Simulation summary

Calculations on a freestanding sheet of CuBr with vdW-DF yield a theoretical minimum direct energy gap of 1.863 eV.
Calculations on hexagonal Na6SiSe [P-6m2] with MACE-MPA-0 (machine-learned potential) yield a ΔHf of -0.30 eV atom⁻¹.
Calculations on monoclinic RuCoNi [Cm] with revTPSS yield a volume per atom of 11.6 Å3/atom.
With GW (G₀W₀@PBE), we obtain for SnSi3 [R3m] a theoretical electronic band gap of 0.58 eV.
With LDA, we obtain for tetragonal GeSiS4 [P-4m2] an elastic tensor component C33 of 33.39 GPa, an elastic tensor component C44 of 11.43 GPa and a VRH Poisson's ratio of 0.281.
Calculations on In4P3As [Cm] with r²SCAN+D3(BJ) (remark: without LO-TO splitting) yield a highest Γ-point phonon frequency of 336 1/cm.
With optB86b-vdW, we obtain for NiO2 [Cmcm] (on the lattice of CuO2) a theoretical electronic band gap of 0.00 eV.
With r2SCAN, we obtain for rhombohedral Ga2ScAlO6 [R3] (remark: doubtful: it includes the strain energy of another functional's geometry) a ΔHf of -2.82 eV atom⁻¹.
Calculations on tetragonal Sn2GeSiO8 [I-4] with rigid-ion Morse (force field) (remark: without LO-TO splitting) yield a highest Γ-point phonon frequency of 884 1/cm.
Calculations on rhombohedral MgSnBi2 [R3m] with PBE yield a volume per atom of 32.8 Å3/atom.
With PBEsol, we obtain for BaSr2Ti3O9 [P-3m1] (+2.25% biaxial strain in the (0001) plane, other dimensions held) an average nearest-neighbour interatomic distance of 2.147 angstrom, a distance from oxygen to the closest atom in its first coordination shell of 1.987 angstrom and a longest O bond length in the first coordination shell of 1.995 angstrom.
Calculations on orthorhombic CoAl [Pmm2] (initial symmetry Pmm2) with PBE yield a density of states within about 0.2 eV of the Fermi energy of 0.741 states/eV per atom, a spin polarisation of the electronic states near the Fermi level of -40.49 % and a maximum local spin moment of 1.261 Bohr magnetons.